When O2 Sn1 [P6222] is calculated with rigid-ion Morse (force field), the energy relative to the Fddd phase is -12.22 meV/atom.